First-principles data

Crystal & Space group & Case & Method & Remark & Result & lab value \\
\hline
Fe6Ge2B & P-62m & - & PBEsol & - & minority-spin transport electron-phonon coupling constant 0.46 & - \\
CsRbWS4 & P21/m & - & r2SCAN+rVV10 & - & root mean square displacement (RMSD) of Cs along the crystallographic a axis at 298 K 0.199 Å; rms displacement of Cs along the b axis at 298 K 0.160 Å; rms vibrational amplitude of cesium in the c direction at 298 K 0.152 Å; root mean square displacement (RMSD) of Rb along the crystallographic a axis at 298 K 0.142 Å; rms displacement of Rb along the b axis at 298 K 0.186 Å; rms vibrational amplitude of rubidium in the c direction at 298 K 0.167 Å & - \\
rhombohedral Ni2 O6 Pd1 Ti1 & R3, rhombohedral & - & r2SCAN+U and HSE06 & - & ε(0) 23 & - \\
tetragonal As2 Ni4 Sb2 Zr3 & I-42m, tetragonal & - & r2SCAN+SOC & The undoped crystal's own electrons and holes change the coefficient by 10 μV/K or more up to 10¹⁸ per cm³ at 600 K and up to 10²⁰ at 900 K, and the second set's often at heavier doping and lower temperature too. Those values, of which some even have their sign reversed, hang on the gap, and on giving electrons and holes the same relaxation time. r2SCAN usually makes a gap too narrow. HSE06 gives these bands a gap of 0.75 eV & a-axis Seebeck coefficient α$_{a}$ (undoped, T = 300 K) -473 μV K⁻¹; a-axis Seebeck coefficient α$_{a}$ (undoped, T = 600 K) -167 μV K⁻¹; a-axis Seebeck coefficient α$_{a}$ (undoped, T = 900 K) -157 μV K⁻¹; intrinsic Seebeck coefficient along the c axis at 300 K 36 μV K⁻¹; intrinsic Seebeck coefficient along the c axis at 600 K -171 μV K⁻¹; intrinsic Seebeck coefficient along the c axis at 900 K -219 μV K⁻¹ & - \\
monoclinic Al5 Cu1 Te8 & C2, monoclinic & at 600 K & r2SCAN+rVV10 & - & frequency at which the normalised accumulated lattice thermal conductivity reaches 50% 34 cm^-1; frequency at which the normalised accumulated lattice thermal conductivity reaches 90% 75 cm^-1 & - \\
monoclinic C$_{4}$H$_{14}$O$_{6}$P$_{2}$Sn & P2$_{1}$/c, monoclinic & electron carriers & HSE06+SOC & - & Seebeck coefficient S at T = 600 K and doping concentration 1e+18 cm⁻³ -703 μV K⁻¹; Seebeck coefficient S at T = 600 K and doping concentration 1e+19 cm⁻³ -505 μV K⁻¹; Seebeck coefficient S at T = 600 K and doping concentration 1e+20 cm⁻³ -309 μV K⁻¹; Seebeck coefficient S at T = 600 K and doping concentration 1e+21 cm⁻³ -124 μV K⁻¹ & - \\
ZnGa2Te3Se & P1 & - & r2SCAN+SOC & - & intrinsic electron or hole concentration at 600 K 1.7e+14 cm⁻³; intrinsic electron or hole concentration at 900 K 2e+16 cm⁻³ & - \\
trigonal Ag2 Fe1 K1 O8 V2 & P-3, trigonal & - & r2SCAN+U & - & F$_{vib}$(50 K) 60 meV per atom; F$_{vib}$(100 K) 57 meV per atom; F$_{vib}$(200 K) 43 meV per atom; F$_{vib}$(298 K) 21 meV per atom; F$_{vib}$(600 K) -85 meV per atom; F$_{vib}$(1000 K) -280 meV per atom & - \\
fergusonite ErTaO$_{4}$ & C2/c, monoclinic & at 300 K & r²SCAN & - & κ$_{ph}$ 6.0 W/(m K); isotopically pure κ$_{ph}$ 6.0 W/(m K); phonon thermal conductivity for a grain size of 100 nm 4.3 W/(m K); lattice thermal diffusivity α$_{L}$ 2.3 mm²/s; constant-volume volumetric heat capacity ρc_v 2.63 MJ/(m³ K); heat-capacity-weighted phonon–phonon linewidth in per cent of frequency 2.2 & - \\
tetragonal Ba1 O7 U2 & I4$_{1}$/amd, tetragonal & - & r²SCAN & - & V/N 15 Å3/atom & - \\
monoclinic Al2 Ge2 O7 & C2/c, monoclinic & - & r²SCAN & - & root mean square displacement (RMSD) of Al along the crystallographic a axis at 298 K 0.068 Å; rms displacement of Al along the b axis at 298 K 0.062 Å; rms vibrational amplitude of aluminum in the c direction at 298 K 0.065 Å; root mean square displacement (RMSD) of Ge along the crystallographic a axis at 298 K 0.066 Å; rms displacement of Ge along the b axis at 298 K 0.067 Å; rms vibrational amplitude of germanium in the c direction at 298 K 0.058 Å & - \\
Zn3Al2S6 & R3 & - & r²SCAN & - & powder SHG coefficient 3.38 pm/V; maximum second-order NLO coefficient d for co-polarized fundamental and SH waves 4.59 pm/V; Miller's rule coefficient Δ 0.056 pm/V & - \\
LiNiAsO4 & Pnma & - & r2SCAN+U & - & gravimetric heat capacity at constant volume (298 K) 0.627 kJ/(kg K) & - \\
tetragonal Al4 Ge2 Ru1 Y2 & I4/mmm, tetragonal & - & r²SCAN & - & rms Fermi velocity 0.48 ×10⁶ m/s; ħω_ln 20 meV; root-mean-square phonon energy ħω_2 weighted by electron–phonon coupling 24 meV; Eliashberg function moment 2∫ω α²F(ω) dω 230 meV²; energy below which phonons contribute 50% of the EPC constant λ 21 meV; ħω_max 52 meV & - \\
rhombohedral Se2 Tl1 Tm1 & R-3m, rhombohedral & - & r2SCAN and r2SCAN+rVV10 & - & electronic part of the relative permittivity (ε$_{el}$) 7.44; ionic contribution to the dielectric constant 13.6; refractive index n 2.73; linear birefringence 0.155; below-gap reflectance 0.215; electronic polarizability 18.0 Å³ per formula unit & - \\
rhombohedral ordered Mg$_{0.5}$Cd$_{0.5}$Se$_{0.5}$S$_{0.5}$ & R3m, rhombohedral & at 300 K & r2SCAN+rVV10 & - & cubic-to-harmonic force ratio in percent at classical thermal displacements 22; percentage contribution of four-phonon processes to the scattering of heat-carrying phonons 21; wave-like tunneling share of κ$_{L}$ in percent 1 & - \\
AuPO4 & C2/c & at 600 K & r²SCAN & - & cubic-to-harmonic force ratio in percent at classical thermal displacements 19; percentage contribution of four-phonon processes to the scattering of heat-carrying phonons 33; wave-like tunneling share of κ$_{L}$ in percent 8 & - \\
BaCuF4 & Cmc21 & - & r2SCAN and HSE06 & - & maximum e$_{33}$ over all directions 0.59 C/m²; maximum d$_{33}$ over all directions 8.3 pC/N; largest shear piezoelectric strain coefficient 22.8 pC/N; absolute value of the hydrostatic piezoelectric modulus d$_{h}$ 2.9 pC/N; maximum longitudinal piezoelectric voltage coefficient g$_{33}$* 84.0 mV m/N; max. coupling kt² 3.4 % & - \\
monoclinic Ba2 Li3 N4 Ta1 & C2/c, monoclinic & - & r²SCAN & - & formation energy per atom -1.0 eV atom⁻¹ & - \\
monoclinic O7 P2 Pt1 & P2$_{1}$/c, monoclinic & at 600 K & r²SCAN & - & median MFP of heat-carrying phonons 35 nm; median group velocity of heat-carrying phonons 3.2 km s⁻¹; median relaxation time of heat-carrying phonons 10 ps & - \\
cubic Au1 Ba2 O6 Y1 & Fm-3m, cubic & - & r²SCAN & - & 1D u$_{rms}$(Ba) at 298 K 0.083 Å; 1D u$_{rms}$(Y) at 298 K 0.060 Å; 1D u$_{rms}$(Au) at 298 K 0.048 Å; 1D u$_{rms}$(O) at 298 K 0.097 Å & - \\
orthorhombic Mg1 Mo1 O4 Sc1 & Imma, orthorhombic & at 300 K & r2SCAN+U & - & lattice thermal conductivity κ$_{L}$ in the a direction 31 W/(m K); κ$_{lat}$ (b axis) 30 W/(m K); c-axis phonon thermal conductivity k$_{ph}$ 32 W/(m K) & - \\
orthorhombic Ba1 Mg1 Sb2 Sr1 & Cmc2$_{1}$, orthorhombic & - & r2SCAN+SOC & The undoped crystal's own electrons and holes change the coefficient by 10 μV/K or more up to 10¹⁸ per cm³ at 900 K, and the second set's often at heavier doping and lower temperature too. Those values hang on the gap, and on giving electrons and holes the same relaxation time. r2SCAN usually makes a gap too narrow. HSE06 gives these bands a gap of 0.87 eV & intrinsic electron or hole concentration at 600 K 2.1e+16 cm⁻³; intrinsic electron or hole concentration at 900 K 4.6e+17 cm⁻³ & - \\
monoclinic Au1 Cr1 S4 & P2/m, monoclinic & at 300 K & r²SCAN & - & κ$_{ph}$ 23 W/(m K); isotopically pure κ$_{ph}$ 23 W/(m K); phonon thermal conductivity for a grain size of 100 nm 12 W/(m K); lattice thermal diffusivity α$_{L}$ 12 mm²/s; constant-volume volumetric heat capacity ρc_v 1.88 MJ/(m³ K); heat-capacity-weighted phonon–phonon linewidth in per cent of frequency 0.52 & - \\
triclinic In2 S1 Se3 Zn1 & P1, triclinic & - & r2SCAN+rVV10 and r2SCAN & - & electron Fröhlich coupling constant 0.462; electron polaron binding energy 13 meV; electron-polaron mass m$_{pol}$ 0.17 m_e; dimensionless Fröhlich hole–phonon coupling constant 0.951; E$_{b}$ (hole polaron) 27 meV; ⟨ħω_LO⟩ 28 meV & - \\
Aurivillius-phase SrBi2Ta2O9 & Cmc21 & - & r²SCAN & - & electronic part of the relative permittivity (ε$_{el}$) 5.18; ionic contribution to the dielectric constant 70.3; refractive index n 2.28; linear birefringence 0.040; below-gap reflectance 0.152; electronic polarizability 27.0 Å³ per formula unit & electronic permittivity 5.3; SrBi2Ta2O9 (Cmc21): refractive index 2.25 (film, at 1064 nm) \\
Sr2CaTeO6 & P21/c & at 600 K & r²SCAN & - & lattice thermal conductivity κ$_{L}$ in the a direction 1.5 W/(m K); κ$_{lat}$ (b axis) 1.4 W/(m K); c-axis phonon thermal conductivity k$_{ph}$ 1.6 W/(m K) & - \\
monoclinic B1 Rb3 S3 & P2$_{1}$/c, monoclinic & - & r2SCAN and r2SCAN+rVV10 & - & ε(0) 7 & - \\
tetragonal La1 O4 Sr1 V1 & I4mm, tetragonal & - & r2SCAN+U & - & energy above hull (E$_{hull}$) 0.0 meV per atom; density 5.98 g/cm3 & - \\
tetragonal Al1 Ga2 Sb3 & I-4m2, tetragonal & - & r2SCAN+rVV10 & - & gravimetric heat capacity at constant volume (298 K) 0.263 kJ/(kg K) & - \\
La11V12O36 & P1 & - & r2SCAN+U & - & V/N 12 Å3/atom & - \\
Au3SbS3 & R3c & at 600 K & r²SCAN & - & median MFP of heat-carrying phonons 11 nm; median group velocity of heat-carrying phonons 1.1 km s⁻¹; median relaxation time of heat-carrying phonons 8.4 ps & - \\